amorphous SiO2 with 4.1 OH per nm², reaction O-H* + WF6 → O-WF5* + HF at a full inhibitor layer of (dimethylamino)trimethylsilane (bound by SiMe3(NMe2) + H* → SiC3H9* + C2H7N; 2.8 per nm²), less one molecule per cell,, 1.45 nm² cell, gas at 10 Pa
functional: transition-state theory on HSE06-D3(BJ)//r²SCAN+rVV10
remark: not checked against measurements; one patch of a glass that a learned potential made; the slab has a lower form; with estimated vibrations
Arrhenius activation energy of the reaction from the adsorbed state at 400 °C: 1.07 eV
common logarithm of the forward reaction rate coefficient (per second, from the adsorbed state) at 400 °C: 3.5
log10 of the reverse rate constant in s⁻¹ at 400 °C: 9.1
log10 of the reaction probability per surface collision at 400 °C: -9.6

AlNi (Pm$\bar{3}$m, no. 221), Hf incorporated on the Al sublattice
functional: DFT (r2SCAN)
q$_{Bader}$(Hf): 1.49 e
local magnetic moment on Hf: 0.0 μB
relaxation volume: 9.5 Å^3
nearest Hf–Ni separation: 2.55 Å
nearest Hf–Al separation: 2.91 Å

In-doped polar orthorhombic HfO$_2$ (Pca2₁) with In on 12.5% of cation sites and charge-compensating vacancies on 3.12% of O sites, stress-free, Hf$_{28}$In$_4$O$_{62}$ SQS supercell, one configuration
functional: DFT (PBEsol)
remark: not checked against measurements
VRH bulk modulus: 202 GPa
arithmetic mean of the Voigt and Reuss shear moduli: 95 GPa

a-Al$_2$O$_3$ with a surface OH coverage of 7.2 per nm², Mo(CO)6 adsorbed on a full inhibitor layer of acetylacetone (enol) (bound by Hacac + OH* → C5H7O2* + H2O; 3.6 per nm²), less one molecule per cell,, slab cell with a surface area of 1.11 nm²
functional: rev-vdW-DF2//r²SCAN+rVV10
remark: not checked against measurements; one patch of a glass that a learned potential made; the slab has a lower form
molecular E$_{ads}$, negative for exothermic adsorption: -0.38 eV

wurtzite AlN (P6$_3$mc, no. 186), Na incorporated on the Al sublattice, direction-averaged, defect charge -2, carrier-phonon scattering not included
functional: PBEsol (partly with r²SCAN force constants) + T-matrix and Boltzmann transport
remark: the same calculation in r2SCAN missed its lab check on dopants that give free carriers; the defect's scattering is probably a little low
lattice thermal conductivity κ$_L$ (300 K, 1e17 defects/cm³): 312 W/(m K)
κ$_{lat}$(300 K) at a defect concentration of 1×10¹⁸ cm⁻³: 307 W/(m K)
κ$_{ph}$ (T = 300 K, n$_{def}$ = 1 × 10¹⁹ cm⁻³): 271 W/(m K)
κ$_{ph}$ (T = 300 K, N$_{def}$ = 1 × 10²⁰ cm⁻³): 159 W/(m K)
lattice thermal conductivity (LTC) with 1 × 10^21 defects/cm^3 at T = 300 K: 58.7 W/(m K)

a (001) superlattice of rutile TiO2 and GeO2, 3 and 1 cation planes in turn, stress-free, space group Amm2, the ideal rutile cell's axes a ≤ b, single domain at 0 K and fixed strain
functional: DFT (LDA)
remark: the same calculation in r2SCAN+rVV10 missed its lab check; the cell is polar, so this may be a frozen ferroelectric's response; undoped rutile TiO2 comes out much too soft
isotropic average of the static dielectric tensor: 73.1
out-of-plane static relative permittivity: 105
total (electronic + ionic) dielectric constant along a: 57.2
static ε$_r$ along b: 57.2
c-axis static κ: 105

perovskite SrTiO3, (111) film clamped to the lattice of BaSnO3, space group Cc, pseudocubic axes a ≤ b ≤ c, single domain at 0 K and fixed strain
functional: r²SCAN+rVV10 with PBEsol's Born charges and ε∞
remark: this method missed its lab check; the cell is polar, so this may be a frozen ferroelectric's response; r2SCAN+rVV10 missed a lab check of how strain shifts anatase's soft mode; omits the quantum motion that keeps real SrTiO3 non-polar
induced out-of-plane polarisation at a field of 1 MV/cm, in the softer sense: 2.82 μC/cm²
dielectric energy storage density under 1 MV/cm perpendicular to the film for the softer field sign: 1.40 J/cm³

a-InGaZnO$_4$ cooled at a rate of 3 × 10¹² K/s, O atom (neighbours Zn at 1.97 Å (which has 4 O), Zn at 1.98 Å (4 O), In at 2.22 Å (6 O), In at 2.35 Å (5 O); 2.48 Å from the defect) at an O vacancy holding one H (charge +1; as H on metal; the missing O was bonded to 2 In and 1 Zn; nearest metals Zn at 2.1 Å, In at 2.1 Å, In at 2.1 Å, Ga at 3.0 Å and Zn at 3.5 Å)
functional: LAK ΔSCF on r²SCAN geometries
remark: not checked against measurements; a learned potential made the glass; without the cell's charged background, about 0.2 eV higher per unit of positive charge
O 1s binding energy relative to the average for oxygen in the defect-free film: 0.00 eV

neutral Mn atom interacting with a neutral Ta atom in vacuum, for the lowest-energy unrestricted determinant found
functional: scalar-relativistic r²SCAN
number of unpaired electrons (n$_α$ − n$_β$) at r = 1.4 Å: 0.00
number of unpaired electrons (n$_α$ − n$_β$) at r = 1.5 Å: 0.00
number of unpaired electrons (n$_α$ − n$_β$) at r = 1.6 Å: 0.00

Cu$_2$O(100) with 5.6 bridging OH per 100 Å² (model for the native oxide on copper), reaction O-H* + Hf(NMe2)4 → O-Hf(NMe2)3* + HNMe2 (Hf(NMe2)4 = tetrakis(dimethylamido)hafnium) at a full inhibitor layer of 3-hexyne (bound by hexyne + H* → C6H11*; 2.8 per nm²), A = 1.43 nm², P = 10 Pa
functional: transition-state theory on rev-vdW-DF2//r²SCAN+rVV10
remark: not checked against measurements; with estimated vibrations
base-10 logarithm of the per-site net rate in s⁻¹ at 150 °C, assuming no competing reactions: -26.0
base-10 logarithm of the per-site net rate in s⁻¹ at 250 °C, assuming no competing reactions: -22.0
base-10 logarithm of the per-site net rate in s⁻¹ at 350 °C, assuming no competing reactions: -19.3

gaseous Zr(CH2SiMe3)Cl3
functional: PBE0-D3(BJ)
molecular dipole moment: 2.19 D
HOMO eigenvalue: -7.96 eV
calculated frontier orbital energy gap: 5.83 eV
zero-point vibrational energy (ZPVE): 367.2 kJ mol⁻¹
standard molar entropy at 298 K: 538 J/(mol K)
harmonic frequency of the strongest IR band: 915 1/cm

4H-SiC, C self-interstitial, lowest-energy structure taken separately for each charge
functional: hybrid DFT (HSE06)
remark: the spin is unsure; not checked against measurements
donor level (0/+1) above E$_v$: 1.51 eV
pressure coefficient of the energy separation from the VBM up to the (+1/0) level: 8 meV/GPa
pressure coefficient of the (+1/0) transition level relative to the conduction band, as depth below the CBM: -6 meV/GPa